First-principles data

According to DFT (PBEsol), CuCoNb6 (Pm-3, #200) (ε_[001] = +1.6%, uniaxial) has a DOS within ~0.2 eV of E_F of 0.960 states/eV per atom, an E(ε) − E(0) of 3.956 meV/atom and an axial stress under uniaxial loading (tensile positive) of 5.088 GPa.
At the HSE06@PBE level, AgLuS2 (I41/amd, #141) (-0.8% isotropic strain within the (100) plane) shows a theoretical minimum direct band gap of 3.557 eV.
According to DFT (PBE), t-ZrO2 (-2.4% isotropic strain within the (110) plane) has a lowest ω_opt(Γ) (< 0 if imaginary) of 111.4 cm^-1, an average high-frequency dielectric constant of 5.547 and a directionally averaged long-wavelength refractive index of 2.355. In experiments on ZrO2 (tetragonal, P42/nmc), the refractive index is 2.05 (film, visible region, approximate). In experiments on unstrained ZrO2 (tetragonal, P42/nmc), the electronic permittivity is 4.9 (orientation average).
At the SCAN level, BaPbRu2O6 (Imm2) shows a magnetization M of 0.40 μB/atom.
According to PW91, AgLi2 (R3m, #160) has a heat of formation of -0.11 eV per atom.
According to DFT (PBEsol), Ga4Al2P3As3 (P1, #1) (uniaxial [010] strain of -3%, laterally clamped) (remark: doubtful) has an effective mass of electrons of 0.38 m0.
According to DFT (PBEsol), MoHfCaO6 (P312, #149) has an average high-frequency dielectric constant of 4.790, a directionally averaged long-wavelength refractive index of 2.188 and a lowest ω_opt(Γ) (< 0 if imaginary) of 14.66 cm^-1.
According to DFT-LDA, GaAl3O6 (R32) (R32 order with 38% unlike pairs) (remark: doubtful: it includes the strain energy of another functional's geometry) has an energy per atom referenced to the R3 atomic arrangement of 0.719 meV/atom.
At the r2SCAN meta-GGA level, LuYSc2O6 (P4/mmm) shows a V/N of 12.6 Å^3/atom.
At the PW91 level, GaCuCoSb (Pmc21, #26) (+1% isotropic strain within the (001) plane) shows a DOS within ~0.2 eV of E_F of 0.348 states/eV per atom.
At the HSE06@PBE level, anti-CdCl2-type Cs2O (-2.4% isotropic strain within the (0001) plane) shows a theoretical VBM–CBM gap of 2.40 eV. Measurements on unstrained Cs2O (R-3m) find a band gap of 2.0 eV.
According to DFT (PBE), GaSc2N3 (P-3m1, #164) (lattice fixed to that of Sc2AlN3) has a compression modulus of 236 GPa.